First-principles data

| Compound | Symmetry | Functional | Result |
|---|---|---|---|
| Tl$_{2}$MnVI$_{6}$ | R$\bar{3}$, #148 | r2SCAN+U | DOS effective mass of electrons m$_{de}$ 1.23 mₑ; minimum energy separation to the next conduction band for states near the CBM 0.80 eV; lightest principal electron mass 0.93 mₑ; effective electron mass m$_{n}$* in the direction of largest mass 0.97 mₑ; energy separation to the next conduction band at the CBM 1.07 eV; density of states effective mass of holes m$_{dh}$ 6.87 mₑ |
| Mn$_{2}$ZnAs$_{2}$ | C2/m, #12 | r2SCAN+rVV10 | DOS effective mass of electrons m$_{de}$ 1.11 mₑ; lightest principal electron mass 0.21 mₑ; effective electron mass m$_{n}$* in the direction of largest mass 2.22 mₑ; energy separation to the next conduction band at the CBM 0.99 eV; density of states effective mass of holes m$_{dh}$ 3.62 mₑ; hole effective mass in the lightest direction 0.47 mₑ |